formula & symmetry & measured & theory & result \\
\hline
BaCu₂Si₂ & I4/mmm & - & r²SCAN & theoretical density 5.65 g cm⁻³; energy relative to competing phases 94 meV/atom; E_coh 4.09 eV per atom; N(EF) 0.39 per eV per atom \\
LiMnSe₂ & P3m1 & - & r²SCAN & maximum local magnetic moment 3.91 Bohr magnetons; μ0M 0.49 T; magnitude of the spin polarization at the Fermi level 100 %; magnetic energy difference ΔE = E_other − EFM (lowest-energy other order) 28 meV per magnetic atom \\
PtCuBe₅ & P-6m2 & - & r²SCAN & cell volume per atom 10 Å³/atom \\
SnSe2 & R-3m & SnSe2 (P-3m1): formation enthalpy = -121.34 kJ/mol & HSE06+D3 & formation energy from the elements -0.4 eV per atom \\